DFT results

crystal; space group; system; functional; theoretical band gap [eV]
CsLiCdO2; P-1; (010) surface, 22.5 Å film; HSEsol; 2.6
Rb2MoWBr12; No. 166; -; GGA-PBEsol; 0.0
Fe3Ir; No. 59; -; HISS; 0.0
Rh8Sn; No. 139; -; HSE; 0.0